Computed values

Hg₃Cd₃SSe₅ in P3m1; Stillinger-Weber (force field); shear modulus (VRH average) 25.43 GPa; modulus of elasticity (Hill average) 66.12 GPa; elastic modulus C11 91.45 GPa; elastic modulus C12 38.96 GPa; elastic modulus C13 35.05 GPa; elastic modulus C33 94.73 GPa
Fe2Co3Cu3 in P-4m2, +2% uniaxial strain along [110], other dimensions held; GGA-PBEsol; D(E) averaged from about 0.2 eV below to about 0.2 eV above E_F 0.707 states/eV per atom; degree of spin polarisation around E_F -52.15 %; maximum local spin moment 2.673 Bohr magnetons; σ (uniaxial, tension positive) 6.088 GPa
Ru3Mo3Ni2 in P4mm; r²SCAN; volume per atom 13.6 Å³/atom
t-Se; rev-vdW-DF2 (remark: doubtful: it relaxed to a cell whose proportions differ from the given one's by over 8%); bulk modulus B 27 GPa [measured: bulk modulus = 9.1 GPa (hexagonal, 298 K)]
C₁₆H₁₄IN₃O₂ in P1; r2SCAN+rVV10 (remark: doubtful); hole conductivity effective mass (directional harmonic mean) 6.316 m_e
RuRhCo₂Al₄ in I4/mmm; LDA; theoretical band gap 0.00 eV
Mo₂VReS₈ in Imm2, (010)-plane biaxial strain: -2.4%; PET-OMat-S+D3(BJ) (machine-learned potential); volume per atom 16.5 Å³/atom
GaAs₅ in Cc, under 2 GPa; LDA+SOC; D(E) averaged from about 0.4 eV below to about 0.4 eV above E_F 0.324 states/eV per atom
Ru₂Co₃Si₁₀ in R3̄m; GGA-PBEsol; D(E) averaged from about 0.4 eV below to about 0.4 eV above E_F 0.362 states/eV per atom
C₈O₄Se₂ in Pnnm, under 0.5 GPa; N12; theoretical smallest valence-to-conduction band gap at the same k-point 1.298 eV
CsRbLi₂SnO₄ in P1̄; r²SCAN; theoretical density 4.484 g/cm3; mean nearest-neighbour distance 2.145 angstrom; cell length a 5.898 angstrom; b 5.916 angstrom; c 9.281 angstrom; mean distance between the tin site and the 4 closest atoms 1.973 angstrom
Ag₂SnS₂Te in Imm2; r2SCAN+rVV10; theoretical band gap 0.37 eV
LaNiAl in C2/m, +2.25% shear strain between [010] and [100]; r2SCAN+rVV10; theoretical band gap 0.00 eV [measured: unstrained LaNiAl (phase not stated): band gap = 0 eV (a metal, no gap)]
Y₂RuCo₃ in R3̄m; PET-OMat-S (machine-learned potential); formation energy -0.21 eV atom⁻¹
Ga2PAs in P4/mmm; r2SCAN+D3(BJ); D(E) averaged from about 0.2 eV below to about 0.2 eV above E_F 0.467 states/eV per atom; Fermi velocity averaged over the Fermi surface 7.522 10⁵ m/s
ordered CGe₀.₅Si₀.₅ in R3m, under 2 GPa; r2SCAN+rVV10; cell length a 2.883 angstrom; c 39.12 angstrom; theoretical density 4.414 g/cm3; mean nearest-neighbour distance 1.842 angstrom; shortest C nearest-neighbour distance 1.538 angstrom; longest C–X distance (X = first-shell neighbor) 1.845 angstrom